Q: What does HISS give for Ga2Al3Sb5 [I-4m2]?
A: The theoretical band gap is 1.70 eV.

Q: What does DFT-PBEsol give for CaBiO2Cl [Cmcm] (on the lattice of PbBiO2Cl)?
A: The theoretical band gap is 3.40 eV.

Task: estimate the DFT-r2SCAN result for RbAg3Te2 [P-3m1] (-0.8% biaxial strain in the (0001) plane).
Answer: theoretical band gap 1.92 eV

Task: estimate the DFT (LDA) result for TlHfS2Cl [P21/m] (+1.5% uniaxial strain along [010]).
Answer: theoretical band gap 1.30 eV